According to r²SCAN, AgCuSn [I4/mmm, #139] has an electronic DOS in a window of about ±0.2 eV centered on the Fermi energy of 0.304 states/eV per atom. At the DFT-LDA level, the (0001) surface of hcp nickel (4.0 Å thick) shows an electronic DOS in a window of about ±0.2 eV centered on the Fermi energy of 1.921 states/eV per atom, a spin polarization ratio near the Fermi energy of -80.25 % and a largest local magnetic moment (spin contribution) of 0.633 μ_B.